Calculations on a Sn substitutional neighboring a N substitutional in Ge (at the measured lattice, charge 0, C3v symmetry, local vibrational mode: the 2nd highest of 2, 2-fold degenerate) with r2SCAN yield an isotope shift of the harmonic wavenumber (¹⁵N in place of ¹⁴N at the defect's N) of -10.7 cm-1.
With r2SCAN-D4/SMD//B3LYP-D4, we obtain for the aqueous cleavage of the Si-O bond of Si(OSiH3)2(O⁻)-OSiH3 (a cluster model of SiO2 in an alkali) by acid hydrolysis with H3O⁺ (with 3 extra explicit water molecules and 1 M etchant, via an associative route) (remark: this method missed its lab check) a Gibbs energy of the reactant complex relative to the separated reactants (25 °C) of -53.5 kJ/mol, a Gibbs energy of the first intermediate relative to the separated reactants (adduct, 25 °C) of -15.0 kJ/mol, a Gibbs energy of the second intermediate relative to the separated reactants (adduct, 25 °C) of 5.7 kJ/mol, a Gibbs energy of the third intermediate relative to the separated reactants (adduct, 25 °C) of 0.8 kJ/mol, a Gibbs energy of the fourth transition state relative to the separated reactants (Si-O breaks, 25 °C) of 5.2 kJ/mol and a Gibbs energy of the product complex relative to the separated reactants (25 °C) of -46.5 kJ/mol.
With PBE0-D3(BJ)/SMD//B3LYP-D4, we obtain for the aqueous cleavage of the Si-C bond of Si(OH)3-CF3 (a cluster model of a low-k film, as made or after a plasma) by OH⁻ (3 further explicit waters, etchant at 1 mol/L, associative path) (remark: this method missed its lab check; the change with temperature is unreliable) a log10 of the Eyring rate per bond in s⁻¹ (80 °C, 1 mol/L of etchant) of 4.6.
Calculations on V_GaH_2 near the interface of amorphous Al2O3 on amorphous InGaZnO4 (at a depth of 2.2 Å in amorphous InGaZnO4 from interface 1) with HSE06 (remark: one site in one model; includes a wider rearrangement of the stack; not checked against measurements) yield a binding energy (positive if bound) relative to 2 free H atoms (charge +3 before and after) of 8.31 eV, a binding energy (positive if bound) relative to 2 free H atoms (charge +2 before and after) of 8.36 eV, a binding energy (positive if bound) relative to 2 free H atoms (charge +1 before and after) of 8.62 eV, a binding energy (positive if bound) relative to 2 free H atoms (charge 0 before and after) of 8.16 eV and a binding energy (positive if bound) relative to 2 free H atoms (Fermi level at mid-gap of amorphous InGaZnO4) of 8.62 eV.
With r2SCAN+rVV10 with HSE06 band edges, we obtain for a Gd-on-As substitution in As2Se3 (space group C2/m, monoclinic) (Wyckoff 4i site, 6 Se neighbours at a mean 2.68 Å, Δμ_Gd = 0 eV, Δμ_As = 0 eV) (remark: the guest's 4f shell is frozen; not checked against measurements) a formation energy with Fermi level at valence band top (charge +2) of -4.07 eV, a formation energy with Fermi level at valence band top (charge 0) of -4.65 eV and a formation energy with Fermi level in mid gap of -4.65 eV.
With r2SCAN, we obtain for a Ga atom (with a share of the trapped electrons; neighbours O at 1.90, 1.93 and 1.98 Å; nearest metal Zn at 2.46 Å; 1.5 Å from the defect) at an O vacancy (charge 0; the missing O was bonded to 1 Ga and 2 Zn; nearest metals Ga at 1.5 Å, Zn at 1.5 Å, Zn at 1.9 Å, Ga at 3.0 Å and Zn at 3.3 Å) in amorphous gallium-zinc oxide (1:2 Ga:Zn) (remark: such values missed their lab check; a learned potential made the glass) a quadrupole coupling C_Q of ⁷¹Ga of -24.6 MHz and a field-gradient asymmetry η of 0.71.
Calculations on Ni_i diffusion in HfB2 (space group P6/mmm, hexagonal) with RPBE on r2SCAN geometries (remark: not checked against measurements; may not be converged with the cell's size) yield a solution energy at the highest saddle (against bulk Ni) of 8.01 eV.
With r2SCAN+rVV10//rev-vdW-DF2, we obtain for SiHI3/MoSi2(110) (tetragonal phase, Mo/Si-terminated) (remark: the same calculation in rev-vdW-DF2 missed its lab check on binding energies; some starts fell apart, so it may be short-lived) a harmonic free energy of adsorption at 10 Pa (200 °C) of -1.61 eV, a harmonic free energy of adsorption at 10 Pa (300 °C) of -1.34 eV and a harmonic free energy of adsorption at 10 Pa (400 °C) of -1.06 eV.
With HSE06 on r2SCAN geometries, we obtain for O on C's site at the threading edge (a-type) dislocation in SiC (space group P63mc) (4H polytype, Burgers vector 1/3⟨11-20⟩, line along [0001], glide plane (1-100), lowest core structure found, one defect per 10.1 Å of line) (remark: the same calculation in r2SCAN missed its lab check in Si; may not be converged with the cell's size; a better reconstructed core would probably bind less) a binding energy to the dislocation (positive if they attract, Fermi level 0.97 eV above the valence band) of 3.54 eV and a binding energy to the dislocation (positive if they attract, Fermi level 1.89 eV above the valence band) of 5.22 eV.
Calculations on the metathesis reaction TaBr5 + SiH2I2 → TaBr4I + SiH2BrI in the gas phase with ωB97M-V//ωB97X-D3(BJ) (remark: not checked against measurements) yield an activation enthalpy at 298 K (from separated reactants, singlet path) of 63.8 kJ/mol.
With r2SCAN, we obtain for a Zn atom (bonded to 4 O; 3.29 Å from the defect) at interstitial H (charge -1; as H on metal; nearest metals Zn at 1.6 Å, Zn at 1.8 Å, Ga at 2.5 Å, Zn at 3.1 Å and Zn at 3.3 Å) in amorphous In-Ga-Zn oxide (In:Ga:Zn = 1:3:6) (remark: such values missed their lab check; a learned potential made the glass; usually not the lowest form at this charge) a quadrupole coupling C_Q of ⁶⁷Zn of -15.5 MHz and a field-gradient asymmetry η of 0.42.
With RPBE//rev-vdW-DF2, we obtain for the reaction Ir(MeCp)(cod)* → Ir(cyclo[C(CH2)CHCHCHCH])(cod)* + H* on Ir(111) precovered with 7.4 O per nm² (1.61 nm² cell, cod: 1,5-cyclooctadiene) (remark: it binds differently on the clean surface) an energy of the transition state less that on the clean surface, both relative to the gas of 0.79 eV.
With PBEsol, we obtain for W migration by the interstitial mechanism in Si2N2O (space group Cmc21) (path: the lowest for long-range travel along one line, charge +2) (remark: a change of spin could lower the barrier; the supercell may bias an open shell's anisotropy; not checked against measurements) a slope of the migration barrier with tensile biaxial strain in the (001) plane of -151 meV/% and a slope of the migration barrier with tensile strain under uniaxial stress along [100] of -15 meV/%.
Calculations on the reaction SiH2Cl2* → SiHCl2* + H* on Si-terminated MnP-type RhSi(011) (axes b < a < c) precovered with 4.4 PF3 per nm² (supercell area of 1.58 nm²) with rev-vdW-DF2 (remark: not checked against measurements) yield a reaction energy (each species adsorbed separately) of -0.13 eV.
With r2SCAN molecular dynamics, we obtain for one impact of a neutral 50 eV Kr atom on Si(100)-(2×1):Cl with one Cl per dimer Si atom (θi = 0°, b = 1.91 Å from Si at −1.2 Å and 0.14 Å from Si at −2.5 Å relative to the top, T_slab = 0 K, at max force on the projectile) (remark: the slab is thin for this impact; one trajectory, not a mean) a depth of the projectile (below the host's highest atom, negative above it) of 1.12 Å.
With HSE06, we obtain for wz-ZnO with a cation-site Co concentration of 33.3% (zero stress, one Zn32Co16O48 special quasirandom structure (SQS)) (remark: not checked against measurements; an electronic state is unsure) a lattice constant a of 3.255 Å and a lattice constant c of 5.218 Å.
Calculations on a Zn-on-Y substitution in C-type Y2O3 (at the Y site with 6 O neighbors (average distance 2.28 Å), spin moment 0 μB in the -1 charge state and 1 μB in the -2 charge state) with r2SCAN (remark: it has rearranged away from the named sites; one charge is never the lowest (negative U); one vibration describes it poorly; one charge would lose its carrier to a band; such values missed their lab check) yield a Huang Rhys factor (charge -1, from the geometry of charge -2) of 75, an effective phonon energy (charge -1, along the -1/-2 configuration coordinate) of 20 meV and an effective phonon energy (charge -2, along the -1/-2 configuration coordinate) of 19 meV.
With r2SCAN+rVV10, we obtain for the reaction AsH2C(CH3)3(g) → AsHC(CH3)3* + H* (dissociative adsorption) at the two atoms of one dimer (bare As and bare As) on clean AlAs(001) with the c(4×4)β reconstruction (mid-block dimer, 1.28 nm² periodic cell) (remark: not checked against measurements) an adsorption energy before reaction (negative if bound) of -0.50 eV and a reaction energy (from the separated reactants to the product, at the best site found) of -0.73 eV.
Calculations on initially bare Co(0001), after adsorbing 6.3 H per nm² (0.63 nm² cell) with rev-vdW-DF2//r2SCAN+rVV10 (remark: r2SCAN+rVV10 missed its lab check on level shifts) yield a work function of 5.21 eV and a change in work function from the unmodified surface of -0.03 eV.
Calculations on a Sc-on-Mg substitution neighboring a B-on-Mg substitution in MgO (charge +1, Cs symmetry, local vibrational mode: the 2nd highest of 3) with RPBE at r2SCAN's lattice (remark: its lab check passed, but had no case like this) yield a harmonic wavenumber of 775 cm-1.
With HSE06 ΔSCF on r2SCAN+rVV10 geometries, we obtain for a Cl atom (in Cl3Si; bonded to Si, and to Zn of the surface; Cl-Si 2.10 Å, Cl-surface Zn 2.56 Å) of the adsorbed product of the step Si2Cl6 → SiCl3* + SiCl3* (SiCl3 = trichlorosilyl) on unfunctionalized (10-10) face of ZnO in the wurtzite structure (adsorbate coverage of 0.75 per nm²) (remark: not checked against measurements; the product may have lower forms) a core-level Cl 2p3/2 binding-energy shift (relative to Cl bonded to Si in gaseous Si2Cl6) of -0.69 eV.
Calculations on NaCl-type MgO with 1 Zn substituted for Mg per 16 formula units (space group Im-3m, no applied stress, a ≤ b ≤ c in the pseudocubic setting) with LDA (remark: the same calculation in PBEsol on the r2SCAN+rVV10 structure missed its lab check) yield an optical permittivity along a of 3.20, an optical permittivity along b of 3.20 and an optical permittivity along c of 3.20.
Calculations on reacted F2 (split into 2 × F (on Ti)) on fully NH-covered TiN(111), with NH on the N sites that continue the bulk lattice (adsorbate coverage of 1.08 per nm²) with r2SCAN on r2SCAN+rVV10 geometries (remark: an idealized termination; other products may be lower) yield a work function with the adsorbate of 4.08 eV.
Calculations on a bilayer of GaSe-type Ga2SSe (S-Ga-Ga-Se from the bottom) on ZrS2 sliding from AbC AccA to AbC BaaB stacking (stacking sequence read from the bottom up, capital letters denote anions, lattice-matched by strain) with LDA (remark: not checked against measurements) yield a peak interlayer shear stress (out of AbC AccA stacking) of 409 MPa.